Computed values

Ba3Lu2Se6 [I4/mmm] by r2SCAN+D3(BJ)-ATM => heat of formation -2.21 eV per atom
HfNiSi2 [Pmn2_1] by HSE06 => atomic volume 14.0 Å^3/atom
SiTe2 [Ibam], -0.75% biaxial strain in the (001) plane by r2SCAN+D3(BJ) (remark: without LO-TO splitting) => ω_max(Γ) 413 cm^-1
YB [Cmcm] by HSE03 => DOS near EF (about ±0.2 eV) 0.536 states/eV per atom, average Fermi velocity 4.744 10⁵ m/s
Ba3SrAg4Se6 [Cm] by r2SCAN+D3(BJ)-ATM => electron band mass 0.21 m_e
NaGaAs [C2/m], at 1.5 GPa by rSCAN => atomic volume 22.4 Å^3/atom
Bi2Te3 [R-3c] by HISS+SOC (remark: doubtful) => calculated minimum direct band gap 0.445 eV; vs expt.: Bi2Te3 (R-3m): smallest direct gap = 0.18 eV
RbInSe [Cmcm], +2% axial strain in the [010] direction by mBJ => calculated energy gap 0.59 eV